Relaxed structures from a DFT study of these cases:
- an O vacancy with added H and F near the interface of orthorhombic Hf0.5Zr0.5O2(100) on amorphous SiO2
- an O vacancy near the interface of orthorhombic Hf0.5Zr0.5O2(100) on amorphous SiO2

They can include metastable forms and reference structures, such as a clean host or a free molecule. Learned potentials proposed many of the starting structures, and made any amorphous part.

A periodic cell (FHHf25O173Si37Zr25, charge +1, net moment 1 μB), relaxed in r2SCAN:
262
Lattice="11.3069 0 0 0.0483 11.343 0 0 0 25.8547" pbc="T T T"
O 11.195 10.269 0.03
O 6.733 1.061 0.141
O 2.878 6.003 0.137
O 4.954 7.642 0.193
O 7.269 8.834 0.224
O 9.309 1.874 0.27
O 0.345 6.778 0.301
O 4.873 4.101 0.387
O 2.457 10.909 0.372
Zr 2.428 1.841 0.936
Zr 9.117 4.119 0.922
Hf 1.096 4.968 0.913
Hf 3.564 9.264 0.996
Zr 11.293 8.603 1.179
Zr 6.834 10.684 1.249
Hf 5.92 2.769 1.34
Zr 4.647 5.831 1.265
Hf 10.473 0.606 1.425
Hf 8.233 7.397 1.375
O 8.806 10.731 1.727
O 4.253 1.595 1.775
O 10.921 3.689 1.814
O 6.597 6.192 1.834
O 1.868 8.451 1.857
O 7.695 3.321 2.414
O 2.032 3.412 2.426
O 5.311 10.095 2.38
O 0.939 1.092 2.47
O 9.907 7.932 2.547
O 3.21 5.588 2.639
O 8.9 5.61 2.563
O 4.167 7.916 2.625
O 6.497 1.023 2.72
O 11.052 10.237 2.687
O 0.704 6.14 2.92
O 7.481 8.681 2.94
O 5.292 4.023 2.992
O 9.793 1.615 3.103
O 3.01 10.745 3.094
Zr 4.608 0.522 3.606
Zr 0.265 2.856 3.6
Zr 7.062 5.116 3.623
Zr 2.418 7.335 3.584
Zr 9.272 9.708 3.703
Hf 5.656 8.591 3.922
Hf 7.953 1.815 3.997
Hf 3.426 4.084 3.993
Hf 10.306 6.306 3.993
Hf 1.255 10.893 4.001
O 5.82 6.53 4.443
O 3.491 1.987 4.475
O 10.331 4.243 4.499
O 1.25 8.803 4.495
O 8.076 11.101 4.503
O 7.292 3.558 5.049
O 9.569 8.1 5.042
O 5.064 10.332 5.016
O 0.519 1.297 5.072
O 2.757 5.822 5.1
O 1.674 3.572 5.208
O 8.47 5.831 5.203
O 3.948 8.081 5.235
O 6.16 1.3 5.31
O 10.71 10.395 5.268
O 9.164 2.014 5.744
O 4.672 4.251 5.707
O 0.177 6.529 5.706
O 6.951 8.811 5.661
O 2.456 11.077 5.822
Zr 2.318 1.833 6.289
Zr 9.115 4.086 6.281
Zr 4.581 6.34 6.263
Zr 0.069 8.64 6.265
Zr 6.846 10.895 6.263
Hf 10.378 0.649 6.611
Hf 5.877 2.895 6.633
Hf 1.371 5.147 6.628
Hf 8.128 7.425 6.56
Hf 3.673 9.637 6.554
O 6.434 6.234 7.085
O 1.928 8.536 7.104
O 8.676 10.838 7.136
O 4.137 1.703 7.224
O 10.959 3.975 7.155
O 9.883 7.963 7.638
O 0.866 1.132 7.681
O 7.627 3.469 7.703
O 3.145 5.682 7.679
O 5.38 10.285 7.675
O 8.789 5.704 7.838
O 11.005 10.243 7.83
O 6.579 1.203 7.934
O 2.019 3.41 7.906
O 4.277 8.005 7.854
O 0.743 6.253 8.331
O 7.494 8.569 8.303
O 9.766 1.781 8.383
O 5.248 3.97 8.396
O 3.061 10.67 8.551
Zr 0.197 2.923 8.942
Zr 6.943 5.25 8.901
Zr 2.471 7.438 8.855
Zr 9.164 9.751 8.854
Zr 4.864 0.759 8.991
Hf 10.212 6.432 9.181
Hf 1.064 10.922 9.235
Hf 7.975 1.965 9.327
Hf 3.441 4.069 9.341
Hf 5.7 8.735 9.28
H 3.395 10.172 9.323
O 1.15 8.763 9.638
O 5.686 6.668 9.659
O 10.301 4.37 9.83
O 8.196 11.277 9.881
O 3.665 2.066 10.019
O 0.307 1.257 10.24
O 9.618 8.168 10.243
O 2.714 5.845 10.251
O 5.058 10.507 10.303
O 7.302 3.736 10.387
O 8.409 6.003 10.401
O 10.625 10.385 10.375
O 3.834 8.281 10.533
O 6.218 1.485 10.575
O 1.602 3.524 10.569
O 7.016 8.982 10.915
O 4.692 4.394 11.03
O 0.062 6.586 11.027
O 9.093 2.206 11.189
O 2.057 10.695 11.16
Zr 2.143 1.464 11.383
Zr 4.441 6.476 11.425
Zr 0.079 8.717 11.395
Zr 9.028 4.293 11.512
Hf 10.094 0.493 11.72
Zr 6.824 10.994 11.652
Hf 1.238 5.232 11.848
Hf 8.227 7.579 11.837
Hf 5.895 3.078 12.044
O 6.37 6.446 12.139
F 1.885 8.234 12.294
Hf 3.498 9.701 12.358
O 10.863 3.974 12.507
O 8.521 11.105 12.562
O 0.318 1.463 12.723
O 3.52 0.659 12.818
O 3.004 5.864 12.813
O 9.902 8.186 12.866
O 11.027 10.299 12.931
O 8.759 5.83 12.995
O 6.113 1.29 13.067
O 7.393 3.856 13.212
O 4.607 7.833 13.154
O 5.33 10.351 13.161
O 1.877 3.359 13.277
Si 0.298 2.889 13.448
O 4.471 3.296 13.489
O 7.308 8.319 13.529
Si 6.092 7.304 13.56
Si 4.868 0.499 13.752
O 0.813 5.876 13.765
Si 10.358 9.267 14.015
Si 7.769 5.19 14.144
O 2.697 9.809 14.146
Si 2.294 6.114 14.326
Si 3.152 3.493 14.364
O 6.442 6.069 14.596
O 0.33 8.668 14.784
O 11.035 2.728 14.903
O 9.235 9.611 15.119
O 2.956 4.885 15.151
O 2.563 7.424 15.205
Si 1.883 8.897 15.191
O 4.777 0.695 15.363
O 2.839 2.32 15.438
O 8.649 5 15.477
O 0.367 0.292 15.966
Si 11.058 1.764 16.204
Si 4.093 1.829 16.341
O 9.526 7.353 16.421
O 5.03 3.163 16.494
O 9.504 1.553 16.593
Si 9.227 8.943 16.619
Si 9.399 5.767 16.709
O 1.797 9.547 16.681
O 10.787 4.989 17.017
Si 0.564 10.496 17.14
O 0.536 2.613 17.333
O 7.476 3.066 17.268
O 7.8 9.147 17.407
O 10.474 9.674 17.377
Si 6.022 3.586 17.71
O 3.674 1.38 17.843
Si 8.67 2.161 17.836
Si 11.06 3.803 18.109
O 6.088 5.162 18.106
O 8.629 5.577 18.098
O 0.899 11.311 18.497
O 8.03 0.942 18.666
O 9.701 3.094 18.682
Si 7.078 8.914 18.876
O 5.544 2.753 19.007
Si 7.322 5.807 18.982
O 5.463 9.069 19.154
Si 4.246 1.841 19.316
O 0.638 4.336 19.32
O 7.298 7.378 19.279
O 1.277 6.903 19.67
O 7.8 9.948 19.888
Si 8.437 0.062 19.955
Si 0.311 10.943 19.961
O 10.067 11.272 20.022
O 4.718 0.535 20.116
O 0.526 9.363 20.077
O 3.278 2.65 20.354
O 7.454 5.043 20.39
Si 1.151 5.437 20.351
O 3.077 8.745 20.377
Si 1.548 8.236 20.556
Si 4.685 8.797 20.577
O 2.616 5.086 20.902
O 0.971 0.426 21.135
O 5.069 4.346 21.177
O 7.987 0.865 21.257
O 5.18 7.438 21.315
Si 3.557 3.893 21.398
O 0.17 5.527 21.642
Si 4.69 0.159 21.697
Si 6.573 4.599 21.666
O 5.066 9.931 21.676
O 1.101 7.932 22.09
O 7.216 3.244 22.243
O 3.26 0.418 22.346
Si 7.238 1.649 22.415
Si 1.689 0.641 22.549
O 5.746 1.046 22.539
O 6.496 5.758 22.8
Si 0.456 6.618 22.81
Si 5.465 7.008 22.853
O 3.37 3.654 22.999
O 1.387 2.117 23.146
O 4.091 6.662 23.622
O 10.407 6.783 23.667
O 6.178 8.204 23.711
O 1.242 10.909 23.671
O 8.096 1.392 23.77
O 1.609 6.18 23.844
Si 2.509 2.84 24.108
Si 2.828 6.923 24.628
O 3.311 1.728 24.952
O 2.665 8.457 25.126
Si 5.894 8.668 25.213
Si 7.933 1.897 25.267
Si 10.195 6.447 25.25
Si 1.151 11.094 25.255
O 1.874 3.581 25.466
O 10.689 4.795 25.501
O 7.44 3.4 25.629
O 5.217 10.092 25.599
O 0.603 1.219 25.785
O 8.645 5.899 25.796
O 9.689 7.99 25.846

A periodic cell (FHHf25O173Si37Zr25), relaxed in r2SCAN:
262
Lattice="11.3069 0 0 0.0483 11.343 0 0 0 25.8547" pbc="T T T"
O 11.176 10.289 0.012
O 6.726 1.083 0.135
O 2.862 6.016 0.158
O 4.932 7.665 0.207
O 7.256 8.85 0.223
O 9.303 1.897 0.258
O 0.329 6.787 0.297
O 2.438 10.932 0.337
O 4.877 4.132 0.371
Zr 2.419 1.858 0.922
Zr 9.107 4.133 0.92
Hf 1.082 4.978 0.913
Hf 3.551 9.32 1.037
Zr 11.295 8.621 1.161
Zr 6.835 10.706 1.24
Hf 5.911 2.794 1.332
Zr 4.647 5.851 1.274
Hf 10.463 0.63 1.413
Hf 8.233 7.417 1.374
O 4.254 1.61 1.736
O 8.799 10.758 1.712
O 10.911 3.7 1.799
O 6.598 6.219 1.831
O 1.859 8.46 1.859
O 0.941 1.112 2.429
O 7.692 3.337 2.401
O 2.03 3.44 2.406
O 5.32 10.099 2.362
O 9.917 7.945 2.533
O 8.9 5.629 2.559
O 4.161 7.943 2.638
O 6.483 1.04 2.724
O 3.226 5.611 2.658
O 11.04 10.253 2.664
O 0.71 6.14 2.913
O 7.492 8.703 2.933
O 5.296 4.051 2.972
O 3.012 10.743 2.97
O 9.79 1.639 3.085
Zr 4.591 0.526 3.584
Zr 0.269 2.879 3.594
Zr 7.068 5.138 3.627
Zr 2.428 7.349 3.599
Zr 9.275 9.721 3.7
Hf 5.663 8.611 3.929
Hf 1.264 10.911 3.95
Hf 7.953 1.838 3.998
Hf 3.439 4.106 4.003
Hf 10.318 6.323 3.991
O 3.508 2.022 4.415
O 5.837 6.556 4.442
O 10.341 4.267 4.491
O 1.266 8.827 4.486
O 8.11 11.13 4.501
O 0.515 1.31 4.999
O 7.307 3.586 5.038
O 9.589 8.12 5.035
O 5.084 10.358 4.979
O 2.759 5.841 5.114
O 1.689 3.585 5.213
O 8.482 5.86 5.202
O 3.957 8.098 5.24
O 6.202 1.324 5.324
O 10.728 10.413 5.261
O 6.99 8.841 5.64
O 2.511 11.126 5.642
O 9.182 2.051 5.736
O 4.706 4.291 5.687
O 0.197 6.556 5.696
Zr 2.324 1.831 6.261
Zr 9.118 4.117 6.284
Zr 4.594 6.374 6.266
Zr 0.089 8.665 6.257
Zr 6.867 10.917 6.27
Hf 10.378 0.672 6.593
Hf 5.877 2.911 6.648
Hf 1.38 5.172 6.644
Hf 8.152 7.465 6.57
Hf 3.669 9.713 6.562
O 4.153 1.803 7.148
O 10.963 4.022 7.147
O 6.45 6.302 7.095
O 1.928 8.618 7.14
O 8.695 10.884 7.167
O 0.836 1.175 7.564
O 9.914 8 7.637
O 5.41 10.256 7.585
O 7.641 3.47 7.706
O 3.157 5.712 7.684
O 8.8 5.734 7.832
O 11.063 10.258 7.836
O 2.008 3.45 7.923
O 4.282 8.025 7.857
O 6.513 1.201 7.991
O 3.07 10.902 8.234
O 0.768 6.334 8.33
O 7.553 8.622 8.305
O 9.78 1.799 8.412
O 5.262 4.045 8.379
Zr 0.188 2.936 8.931
Zr 6.954 5.272 8.902
Zr 2.518 7.491 8.876
Zr 9.254 9.804 8.882
Zr 4.7 0.688 8.953
Hf 1.277 10.885 9.13
Hf 10.228 6.475 9.183
Hf 5.748 8.733 9.24
Hf 7.931 1.973 9.344
Hf 3.455 4.145 9.319
O 5.699 6.658 9.684
O 10.328 4.417 9.811
O 1.301 8.859 9.754
O 3.613 2.144 9.939
O 8.333 11.329 9.989
O 0.701 1.265 10.068
O 5.289 10.502 10.126
O 9.638 8.228 10.246
O 2.739 5.905 10.267
O 7.312 3.757 10.392
O 8.426 6.04 10.393
O 10.754 10.447 10.395
O 6.205 1.51 10.642
O 1.616 3.618 10.603
O 3.896 8.289 10.573
O 2.738 11.125 10.796
O 7.04 8.98 10.935
O 4.687 4.373 11.045
O 0.037 6.613 11.013
O 9.173 2.269 11.131
Zr 2.234 1.666 11.443
Zr 9.051 4.328 11.489
Zr 4.462 6.463 11.479
Zr 0.089 8.738 11.491
Hf 9.935 0.459 11.684
Zr 6.703 11.003 11.67
Hf 8.217 7.598 11.835
Hf 1.241 5.298 11.857
H 1.391 10.018 12.003
Hf 5.899 3.087 12.106
O 6.402 6.417 12.164
Hf 3.245 9.614 12.178
F 1.913 7.914 12.253
O 0.289 1.501 12.541
O 10.871 4.018 12.506
O 8.382 11.24 12.619
O 3.031 5.77 12.862
O 9.867 8.206 12.896
O 3.338 1.03 13.035
O 8.786 5.836 13.002
O 5.029 10.437 12.972
O 10.792 10.418 13.036
O 5.993 1.288 13.126
O 7.447 3.834 13.229
O 4.607 7.743 13.217
O 1.879 3.313 13.267
Si 0.278 2.868 13.38
O 7.276 8.341 13.535
O 4.511 3.427 13.566
Si 6.106 7.274 13.589
Si 4.695 0.528 13.758
O 0.805 5.882 13.778
Si 7.818 5.175 14.149
Si 10.263 9.295 14.063
O 2.646 9.783 14.084
Si 2.287 6.098 14.346
Si 3.145 3.498 14.387
O 6.506 6.055 14.628
O 11.021 2.65 14.831
O 0.286 8.698 14.756
O 2.878 4.863 15.209
O 2.521 7.423 15.212
Si 1.852 8.901 15.154
O 9.152 9.577 15.19
O 4.707 0.631 15.394
O 2.832 2.34 15.482
O 8.696 4.97 15.488
O 0.337 0.26 15.957
Si 11.041 1.738 16.163
Si 4.073 1.799 16.362
O 5.041 3.113 16.53
O 9.528 7.328 16.475
O 9.488 1.549 16.566
Si 9.404 5.739 16.736
Si 9.207 8.909 16.676
O 1.777 9.536 16.659
O 10.796 4.974 17.057
Si 0.547 10.476 17.134
O 0.525 2.592 17.287
O 7.483 3.048 17.306
O 10.463 9.652 17.406
O 7.789 9.109 17.473
Si 6.022 3.547 17.743
Si 8.677 2.126 17.835
O 3.653 1.362 17.872
Si 11.069 3.761 18.111
O 8.617 5.543 18.118
O 6.08 5.122 18.152
O 0.875 11.304 18.488
O 8.053 0.885 18.648
O 9.718 3.041 18.69
Si 7.068 8.879 18.933
O 5.554 2.705 19.04
Si 7.32 5.772 19.016
O 5.453 9.034 19.188
Si 4.24 1.814 19.336
O 0.645 4.275 19.336
O 7.294 7.341 19.333
O 1.224 6.87 19.662
O 7.777 9.93 19.941
Si 8.432 0.039 19.968
Si 0.307 10.931 19.956
O 4.698 0.501 20.134
O 0.531 9.352 20.066
O 10.059 11.233 20.06
O 3.281 2.639 20.37
O 7.469 5.011 20.427
Si 1.139 5.403 20.351
O 3.06 8.684 20.365
Si 1.523 8.202 20.543
Si 4.659 8.758 20.599
O 2.622 5.088 20.877
O 0.98 0.43 21.111
O 7.979 0.893 21.238
O 5.067 4.353 21.17
O 5.167 7.409 21.34
Si 3.556 3.897 21.394
Si 4.67 0.13 21.715
Si 6.562 4.589 21.693
O 0.179 5.486 21.659
O 5.012 9.896 21.701
O 1.075 7.908 22.076
O 7.172 3.227 22.283
O 3.247 0.423 22.36
Si 7.226 1.631 22.424
Si 1.675 0.656 22.537
O 5.748 0.994 22.549
O 6.481 5.744 22.828
Si 0.45 6.597 22.816
Si 5.451 6.997 22.885
O 3.362 3.674 22.993
O 1.378 2.139 23.118
O 1.204 10.928 23.647
O 4.077 6.662 23.651
O 10.394 6.775 23.657
O 6.166 8.201 23.727
O 8.096 1.375 23.77
O 1.604 6.19 23.856
Si 2.494 2.856 24.096
Si 2.812 6.943 24.657
O 3.298 1.741 24.928
O 2.642 8.477 25.139
Si 10.183 6.456 25.247
Si 5.872 8.683 25.225
Si 1.127 11.116 25.235
Si 7.926 1.912 25.26
O 1.863 3.597 25.45
O 10.677 4.805 25.49
O 7.436 3.418 25.607
O 5.202 10.113 25.592
O 0.585 1.244 25.756
O 8.635 5.915 25.793
O 9.681 8.006 25.829

A periodic cell (FHHf25O173Si37Zr25, charge -1, net moment 1 μB), relaxed in r2SCAN:
262
Lattice="11.3069 0 0 0.0483 11.343 0 0 0 25.8547" pbc="T T T"
O 11.179 10.26 0.003
O 6.721 1.068 0.137
O 2.869 5.997 0.168
O 4.934 7.636 0.221
O 7.256 8.832 0.243
O 9.3 1.883 0.262
O 0.339 6.771 0.302
O 2.438 10.912 0.337
O 4.873 4.118 0.379
Zr 2.415 1.833 0.938
Zr 9.112 4.114 0.951
Hf 1.083 4.963 0.956
Hf 3.55 9.309 1.069
Zr 11.292 8.601 1.175
Zr 4.639 5.827 1.309
Zr 6.829 10.697 1.26
Hf 10.461 0.614 1.415
Hf 5.902 2.785 1.35
Hf 8.227 7.395 1.397
O 4.251 1.592 1.747
O 8.785 10.743 1.717
O 10.918 3.667 1.813
O 6.597 6.191 1.837
O 1.861 8.438 1.859
O 0.944 1.077 2.403
O 7.688 3.317 2.412
O 2.031 3.399 2.428
O 5.326 10.077 2.396
O 9.912 7.924 2.548
O 8.895 5.608 2.575
O 11.021 10.234 2.646
O 6.48 1.021 2.729
O 3.205 5.572 2.677
O 4.161 7.913 2.651
O 0.701 6.109 2.906
O 5.288 4.039 2.978
O 7.482 8.673 2.961
O 3.023 10.71 2.954
O 9.785 1.606 3.088
Zr 4.598 0.505 3.61
Zr 0.284 2.837 3.632
Zr 7.059 5.131 3.648
Zr 2.429 7.323 3.623
Zr 9.261 9.703 3.711
Hf 1.261 10.861 3.924
Hf 7.951 1.821 4.01
Hf 3.419 4.063 4.046
Hf 10.319 6.302 4.012
Hf 5.64 8.614 3.973
O 3.51 1.968 4.443
O 5.836 6.565 4.449
O 1.196 8.766 4.444
O 10.351 4.245 4.494
O 8.09 11.105 4.53
O 0.532 1.233 4.94
O 7.323 3.579 5.035
O 2.754 5.818 5.127
O 9.558 8.102 5.053
O 5.067 10.367 5.051
O 1.696 3.525 5.247
O 8.483 5.85 5.213
O 3.921 8.119 5.244
O 10.704 10.378 5.235
O 6.219 1.324 5.327
O 2.477 11.006 5.623
O 9.184 2.05 5.732
O 4.734 4.295 5.668
O 0.178 6.516 5.71
O 6.945 8.828 5.686
Zr 0.058 8.638 6.243
Zr 9.138 4.119 6.3
Zr 4.586 6.371 6.27
Zr 6.827 10.912 6.303
Zr 2.367 1.672 6.355
Hf 10.353 0.643 6.557
Hf 5.912 2.948 6.641
Hf 8.119 7.448 6.603
Hf 1.38 5.116 6.667
Hf 3.612 9.669 6.695
O 4.241 1.893 7.134
O 6.465 6.223 7.084
O 1.913 8.513 7.071
O 10.946 4.021 7.175
O 8.682 10.824 7.159
O 0.687 1.344 7.44
O 7.669 3.469 7.726
O 3.157 5.682 7.692
O 9.894 7.997 7.656
O 5.335 10.279 7.718
O 4.393 7.91 7.79
O 11.11 10.254 7.803
O 2.024 3.412 7.946
O 8.803 5.739 7.853
O 6.566 1.177 7.961
O 2.883 0.053 8.066
O 0.762 6.258 8.34
O 7.496 8.612 8.346
O 9.746 1.733 8.434
O 5.275 4.026 8.415
Zr 9.258 9.773 8.849
Zr 4.742 0.755 8.943
Zr 0.208 2.847 8.93
Zr 6.949 5.27 8.917
Zr 2.546 7.477 8.863
H 3.029 9.4 8.856
Hf 10.25 6.438 9.191
Hf 1.378 10.646 9.164
Hf 7.949 1.963 9.33
Hf 3.432 4.075 9.342
Hf 5.667 8.754 9.314
O 5.705 6.661 9.705
O 1.029 8.601 9.655
O 10.301 4.377 9.817
O 0.778 1.149 9.97
O 3.624 2.084 9.957
O 8.287 11.275 9.985
O 2.731 5.864 10.28
O 9.588 8.197 10.276
O 10.729 10.4 10.34
O 5.058 10.524 10.316
O 7.311 3.732 10.41
O 8.414 6.013 10.414
O 6.221 1.484 10.617
O 1.571 3.568 10.592
O 3.911 8.221 10.658
O 6.973 8.972 10.978
O 9.168 2.213 11.137
O 4.693 4.353 11.065
O 11.302 6.558 11.075
O 2.205 10.611 11.099
Zr 0.046 8.706 11.417
Zr 2.187 1.512 11.492
Zr 9.059 4.299 11.478
Zr 4.465 6.414 11.484
Hf 9.977 0.42 11.646
Zr 6.781 10.996 11.646
Hf 1.232 5.232 11.826
Hf 8.207 7.568 11.849
Hf 5.9 3.053 12.06
O 6.397 6.394 12.188
F 1.86 8.19 12.298
Hf 3.523 9.632 12.322
O 10.867 3.975 12.513
O 0.217 1.444 12.587
O 8.49 11.101 12.618
O 2.988 5.813 12.849
O 3.494 0.649 12.918
O 9.877 8.176 12.897
O 10.998 10.297 12.928
O 8.779 5.805 13.004
O 6.094 1.261 13.106
O 7.426 3.801 13.235
O 5.324 10.317 13.174
O 1.892 3.222 13.266
O 4.62 7.739 13.251
Si 0.274 2.83 13.381
O 4.498 3.301 13.556
Si 6.114 7.238 13.617
O 7.317 8.265 13.592
Si 4.863 0.452 13.789
O 0.784 5.823 13.783
Si 10.339 9.273 14.018
Si 7.807 5.138 14.142
O 2.703 9.745 14.141
Si 2.258 6.059 14.343
Si 3.143 3.442 14.373
O 6.484 5.998 14.644
O 0.308 8.677 14.803
O 11.055 2.655 14.857
O 9.226 9.615 15.141
O 2.888 4.816 15.177
O 2.51 7.367 15.24
Si 1.876 8.859 15.183
O 4.803 0.647 15.413
O 2.853 2.273 15.468
O 8.698 4.954 15.483
O 0.367 0.258 15.967
Si 11.071 1.738 16.179
Si 4.11 1.795 16.36
O 9.517 7.337 16.436
O 5.042 3.133 16.528
O 9.517 1.542 16.587
Si 9.224 8.928 16.623
Si 9.412 5.746 16.709
O 1.796 9.514 16.685
O 10.81 4.991 17.041
Si 0.564 10.463 17.136
O 0.545 2.601 17.306
O 7.493 3.047 17.292
O 7.799 9.135 17.424
O 10.47 9.65 17.397
Si 6.036 3.56 17.732
Si 8.694 2.141 17.837
O 3.688 1.36 17.871
Si 11.082 3.785 18.104
O 6.097 5.135 18.134
O 8.637 5.552 18.102
O 0.888 11.297 18.489
O 8.065 0.916 18.668
O 9.727 3.071 18.685
Si 7.084 8.896 18.89
O 5.571 2.725 19.035
Si 7.338 5.787 18.994
O 5.47 9.043 19.18
Si 4.264 1.823 19.335
O 0.655 4.307 19.328
O 7.312 7.359 19.287
O 1.268 6.883 19.68
O 7.803 9.933 19.903
Si 8.449 0.044 19.97
Si 0.325 10.935 19.962
O 4.728 0.511 20.131
O 0.555 9.357 20.081
O 10.075 11.239 20.06
O 3.302 2.639 20.372
O 7.473 5.041 20.413
Si 1.157 5.415 20.361
O 3.087 8.704 20.398
Si 1.55 8.213 20.57
Si 4.694 8.77 20.605
O 2.632 5.077 20.893
O 0.994 0.44 21.113
O 5.08 4.351 21.18
O 7.985 0.86 21.259
O 5.197 7.42 21.347
Si 3.57 3.889 21.412
Si 4.691 0.142 21.714
Si 6.579 4.598 21.684
O 0.188 5.499 21.659
O 5.066 9.914 21.696
O 1.081 7.914 22.094
O 7.213 3.233 22.242
O 3.259 0.405 22.348
Si 7.239 1.639 22.427
Si 1.689 0.652 22.544
O 5.748 1.032 22.548
O 6.501 5.746 22.825
Si 0.462 6.596 22.834
Si 5.463 6.996 22.897
O 3.378 3.66 23.007
O 1.395 2.137 23.118
O 4.088 6.647 23.649
O 1.215 10.917 23.643
O 10.404 6.758 23.674
O 6.168 8.197 23.746
O 8.094 1.389 23.777
O 1.624 6.18 23.855
Si 2.505 2.846 24.118
Si 2.828 6.928 24.673
O 3.302 1.717 24.931
O 2.657 8.463 25.141
Si 1.127 11.095 25.236
Si 7.919 1.907 25.276
Si 10.189 6.434 25.269
Si 5.87 8.662 25.253
O 1.872 3.58 25.469
O 10.684 4.787 25.513
O 7.433 3.41 25.622
O 5.2 10.094 25.617
O 0.581 1.224 25.742
O 8.641 5.893 25.811
O 9.681 7.983 25.845
